Simulation summary

compound & symmetry & system & theory & remark & result \\
\hline
Pt7Ge(SO4)8 & P-1 & - & HSEsol & - & magnetic moment per atom 0.0 Bohr magnetons per atom \\
Aurivillius-phase SrBi2Ta2O9 & Cmc2_1, no. 36 & Cr_Bi & r2SCAN, against HSE06's band edges & - & EC − ED 2.05 eV; trap depth of the deepest defect level, relative to the nearest band edge 1.70 eV \\
Ti7Co3 & P6_3mc, no. 186 & - & r2SCAN meta-GGA & - & volumetric mass density 5.60 g/cc; energy relative to the most stable decomposition products 115 meV per atom; cohesive energy 4.83 eV atom⁻¹; N(EF) 0.97 per eV per atom \\
SrSi2O5 & Cmce & - & HSE06 hybrid DFT & - & computed min. direct gap 6.23 eV \\
Ti3GaC4 & Pm-3m, no. 221 & - & r2SCAN meta-GGA & - & shear modulus μ 150 GPa; modulus of elasticity 372 GPa \\
Rb24HgCd7I40 & I-4m2, no. 119 & - & HSEsol & - & computed electronic band gap 3.2 eV \\
NiRhAs & P4/nmm, no. 129 & temperature: 1200 & PET-MAD, by classical dynamics at 300 K & - & linear thermal expansion coefficient at 300 K from molecular dynamics with a universal interatomic potential 14.1 ppm/K \\
InAlP2 & P-4m2 & Cr on In's site & the study of a defect (r2SCAN, against HSE06's band edges) & - & energy of formation of the defect with the Fermi energy at the gap centre, in the growth limit that favours it 1.49 eV \\
Ti4CN2 & Cmcm, no. 63 & - & r2SCAN meta-GGA & - & shear modulus μ 155 GPa; modulus of elasticity 384 GPa \\
W23Rh48Ir & Pm, no. 6 & - & r2SCAN meta-GGA & - & bulk modulus 310 GPa \\
HfTa5C6 & C2/m & dilute Y solute & r2SCAN meta-GGA & - & solution energy of Y -0.90 eV; solution energy of Y at the solubility limit 0.36 eV; lattice volume change per dissolved yttrium atom 4.6 Å^3 \\
ordered Sn0.25Ge0.75O2 & P3_221, no. 154 & - & a search for hops corrected in HSE06 (with a learned potential, which alone relaxed some or all structures) & - & HSE06 migration barrier of interstitial Cu along the lowest-energy path 0.161 eV \\
(112) SrPtSi3 surface & I4mm, no. 107 & - & r2SCAN meta-GGA & - & γ_surf 1.0 J m⁻² \\
CaIn3 & P6_3/mmc, no. 194 & - & r2SCAN+rVV10 & - & bulk modulus 45 GPa \\
SrNiIn4 & Cmcm, no. 63 & - & r2SCAN+rVV10 & - & magnetic moment per atom 0.0 Bohr magnetons per atom \\
Mg2C3 & Pnnm, no. 58 & - & G0W0 with the Bethe-Salpeter equation (from r2SCAN) & - & lowest direct exciton energy (G0W0+BSE) 3.56 eV; computed binding energy of the exciton associated with the optical gap 0.64 eV \\
(012) Mg2Cu surface & Fddd, no. 70 & - & r2SCAN meta-GGA & - & γ_surf 1.1 J m⁻² \\
(112) CuAu-ordered In0.5Al0.5As surface & P-4m2, no. 115 & - & r2SCAN meta-GGA & on (112), N next to Al, H to As & NH3 dissociation barrier relative to the adsorbed molecule at the r2SCAN level 1.12 eV; r²SCAN co-adsorption energy of adjacent NH3 fragments -0.73 eV; r2SCAN transition-state energy for NH3 dissociation -0.405 eV \\
AgReO4 & I4_1/a, no. 88 & - & an optimally tuned hybrid (PBE-based) & - & tuned SR EXX fraction 41.7 %; second central moment of the Wannier function used in the tuning procedure 0.78 Å² \\
Sc2AgGe2 & P4/mbm & (211) surface & r2SCAN meta-GGA & - & electron work function 4.0 eV \\
MgZr3O & Cmcm, no. 63 & - & DFT (PBEsol) & - & formation energy from the elements -1.1 eV atom⁻¹ \\
(110) AuTaO3 surface & C2/m, no. 12 & - & HSE06, as a correction to r2SCAN+rVV10 & about 0.3 eV less on a face of like energy & HSE06 ionization potential 6.72 eV; depth of the HSE06 conduction band edge below the vacuum level at the most stable surface 4.14 eV \\
NaLiAs2S4 & P1, no. 1 & - & HSE06 hybrid DFT & - & computed min. direct gap 2.09 eV; computed Eg (with SOC) 2.07 eV \\
ThAl12 & I4/mmm, no. 139 & - & r2SCAN meta-GGA & - & volumetric mass density 4.10 g/cc; energy relative to the most stable decomposition products 20 meV per atom; cohesive energy 3.89 eV atom⁻¹; N(EF) 0.42 per eV per atom \\
V2WMo & F-43m & (210) surface & r2SCAN meta-GGA & - & γ_surf 3.3 J m⁻² \\
Sn7W8TcO32 & C2 & - & r2SCAN meta-GGA & - & formation energy from the elements -2.0 eV atom⁻¹ \\
Cd15BeO16 & Im-3m & no spin & HSE06 hybrid DFT & - & volume per atom 13 Å3/atom \\
Sr6ZrO8 & Fm-3m & - & r2SCAN meta-GGA & - & volumetric mass density 4.74 g/cc; energy relative to the most stable decomposition products 19 meV per atom; cohesive energy 5.76 eV atom⁻¹ \\
AgGaTeSe & Cc, no. 9 & - & r2SCAN+rVV10 & - & magnetic moment per atom 0.0 Bohr magnetons per atom \\
CuGaTeSe & Cc, no. 9 & - & r2SCAN meta-GGA & - & volumetric mass density 5.76 g/cc; energy relative to the most stable decomposition products 14 meV per atom; cohesive energy 3.33 eV atom⁻¹ \\
(110) LuTi8Nb8Sb7O48 surface & P1, no. 1 & - & r2SCAN meta-GGA & - & γ_surf 0.9 J m⁻² \\
DyHg3 & P6_3/mmc, no. 194 & - & r2SCAN meta-GGA & - & formation energy from the elements -0.4 eV atom⁻¹ \\